1. Hf2ZrW3N6 (No. 143): LDA (remark: doubtful: it includes the strain energy of another functional's geometry) HfWN2–ZrWN2 mixing energy (P-6 endmembers as reference) 2.456 meV atom⁻¹